## rutile TiO2, (001) film strained 25% of the way to the lattice of RuO2, space group P42/mnm
r2SCAN+rVV10 results
remark: not checked against measurements
average Ti bond length: 1.950 Å
length of the shortest bond to any titanium atom: 1.946 Å
effective coordination number of Ti: 6
maximum deviation of titanium from its ideal crystallographic position: 0.00 Å
maximum deviation of oxygen from its ideal crystallographic position: 0.01 Å

## anatase-phase TiO2 with 1 B substituted for Ti and 1 H inserted interstitially in a cell of 8 formula units, most favorable arrangement found, P1 symmetry, no external stress
r2SCAN+rVV10 results
remark: not checked against measurements
average Ti bond length: 1.936 Å
length of the shortest bond to any titanium atom: 1.790 Å
effective coordination number of Ti: 5.6
maximum deviation of titanium from its ideal crystallographic position: 0.16 Å
average B bond length: 1.377 Å
length of the shortest bond to any boron atom: 1.352 Å

## rutile-structured TiO2, P21/c film in (101) orientation, strained -3% along both in-plane directions
r2SCAN+rVV10 results
remark: not checked against measurements
average Ti bond length: 1.934 Å
length of the shortest bond to any titanium atom: 1.922 Å
effective coordination number of Ti: 6
maximum deviation of titanium from its ideal crystallographic position: 0.00 Å
maximum deviation of oxygen from its ideal crystallographic position: 0.05 Å

## anatase TiO2 with 1 Ca for Ti and 1 O vacancy in 12 formula units, lowest arrangement found, stress-free, space group Cm
r2SCAN+rVV10 results
remark: not checked against measurements
average Ti bond length: 1.929 Å
length of the shortest bond to any titanium atom: 1.792 Å
effective coordination number of Ti: 5.6
maximum deviation of titanium from its ideal crystallographic position: 0.25 Å
average Ca bond length: 2.252 Å
length of the shortest bond to any calcium atom: 2.141 Å

## alpha-PbO2-type polymorph of TiO2 with 2 indium and 1 tungsten co-substituted for titanium in every 8 formula units, most favorable arrangement found, P1 symmetry, no external stress
r2SCAN+rVV10 results
remark: not checked against measurements; the α-PbO2-type cell's phonons weren't tested
average Ti bond length: 1.927 Å
effective coordination number of Ti: 5.2
average W bond length: 1.895 Å
effective coordination number of W: 5.5
average In bond length: 2.153 Å
effective coordination number of In: 5.8

## rutile TiO2 codoped with 1 Mg_Ti and 2 Ta_Ti per 16 f.u., lowest-energy configuration found, relaxed to zero stress, space group Cm
r2SCAN+rVV10 results
remark: not checked against measurements; the rutile cell can't hold a distortion that may lower it
average Ti bond length: 1.954 Å
length of the shortest bond to any titanium atom: 1.829 Å
effective coordination number of Ti: 5.9
maximum deviation of titanium from its ideal crystallographic position: 0.12 Å
average Ta bond length: 1.976 Å
length of the shortest bond to any tantalum atom: 1.947 Å

## rutile TiO2 codoped with 1 Be_Ti and 1 W_Ti per 8 f.u., most favorable arrangement found, P1 symmetry, no external stress
r2SCAN+rVV10 results
remark: not checked against measurements; the rutile cell is partly reconstructed
average Ti bond length: 1.931 Å
length of the shortest bond to any titanium atom: 1.776 Å
effective coordination number of Ti: 5.4
maximum deviation of titanium from its ideal crystallographic position: 0.26 Å
average W bond length: 1.895 Å
length of the shortest bond to any tungsten atom: 1.766 Å

## rutile TiO2 with 1 Al for Ti and 1 Ta for Ti in 8 formula units, lowest arrangement found, (001) film at -2% biaxial strain, space group Cm
r2SCAN+rVV10 results
remark: not checked against measurements
average Ti bond length: 1.939 Å
length of the shortest bond to any titanium atom: 1.858 Å
effective coordination number of Ti: 5.9
maximum deviation of titanium from its ideal crystallographic position: 0.14 Å
average Al bond length: 1.902 Å
length of the shortest bond to any aluminum atom: 1.885 Å

## anatase-phase TiO2 with 1 Be substituted for Ti and 2 H inserted interstitially in a cell of 8 formula units, most favorable arrangement found, P1 symmetry, no external stress
r2SCAN+rVV10 results
remark: not checked against measurements
average Ti bond length: 1.936 Å
length of the shortest bond to any titanium atom: 1.834 Å
effective coordination number of Ti: 5.6
maximum deviation of titanium from its ideal crystallographic position: 0.24 Å
average Be bond length: 1.658 Å
length of the shortest bond to any beryllium atom: 1.584 Å

## Sr-doped α-PbO2-type TiO2 (1 Sr_Ti + 1 V_O per 8 f.u.), most favorable arrangement found, P1 symmetry, no external stress
r2SCAN+rVV10 results
remark: not checked against measurements; the α-PbO2-type cell is probably only metastable; the α-PbO2-type cell is partly reconstructed; the α-PbO2-type cell's phonons weren't tested
average Ti bond length: 1.920 Å
effective coordination number of Ti: 5.1
average Sr bond length: 2.528 Å
effective coordination number of Sr: 7.5

## rutile cell of 8 TiO2 formula units with substitution of 1 Sc for Ti and 1 Cl for O, lowest-energy configuration found, relaxed to zero stress, space group Cm
r2SCAN+rVV10 results
remark: not checked against measurements
average Ti bond length: 1.932 Å
length of the shortest bond to any titanium atom: 1.783 Å
effective coordination number of Ti: 5.2
maximum deviation of titanium from its ideal crystallographic position: 0.39 Å
average Sc bond length: 2.117 Å
length of the shortest bond to any scandium atom: 2.098 Å

## anatase TiO2 with 3 Ga for Ti and 1 interstitial Ga in 16 formula units, lowest arrangement found, stress-free, space group P1
r2SCAN+rVV10 results
remark: not checked against measurements
average Ti bond length: 1.945 Å
length of the shortest bond to any titanium atom: 1.810 Å
effective coordination number of Ti: 5.8
maximum deviation of titanium from its ideal crystallographic position: 0.18 Å
average Ga bond length: 1.948 Å
length of the shortest bond to any gallium atom: 1.891 Å

## Si-alloyed anatase TiO2 with 1 Si on the Ti sublattice per 8 formula units, P-42m film in (001) orientation, strained 0% along both in-plane directions
r2SCAN+rVV10 results
remark: not checked against measurements
average Ti bond length: 1.940 Å
length of the shortest bond to any titanium atom: 1.915 Å
effective coordination number of Ti: 5.9
maximum deviation of titanium from its ideal crystallographic position: 0.07 Å
average Si bond length: 1.801 Å
length of the shortest bond to any silicon atom: 1.775 Å

## alpha-PbO2-type polymorph of TiO2 with 1 indium and 1 tantalum co-substituted for titanium in every 8 formula units, most favorable arrangement found, C2 symmetry, no external stress
r2SCAN+rVV10 results
remark: not checked against measurements; the α-PbO2-type cell's phonons weren't tested
average Ti bond length: 1.937 Å
effective coordination number of Ti: 5.4
average Ta bond length: 1.983 Å
effective coordination number of Ta: 5.7
average In bond length: 2.131 Å
effective coordination number of In: 5.9

## rutile TiO2 with 2 B for Ti and 1 O vacancy in 16 formula units, lowest arrangement found, stress-free, space group P1
r2SCAN+rVV10 results
remark: not checked against measurements
average Ti bond length: 1.935 Å
length of the shortest bond to any titanium atom: 1.744 Å
effective coordination number of Ti: 5.5
maximum deviation of titanium from its ideal crystallographic position: 0.28 Å
average B bond length: 1.389 Å
length of the shortest bond to any boron atom: 1.377 Å

## rutile-structured TiO2, epitaxial (111) film with 25% of the strain needed to match IrO2, C2/m symmetry
r2SCAN+rVV10 results
remark: not checked against measurements; its symmetry isn't settled
average Ti bond length: 1.953 Å
length of the shortest bond to any titanium atom: 1.914 Å
effective coordination number of Ti: 6
maximum deviation of titanium from its ideal crystallographic position: 0.06 Å
maximum deviation of oxygen from its ideal crystallographic position: 0.01 Å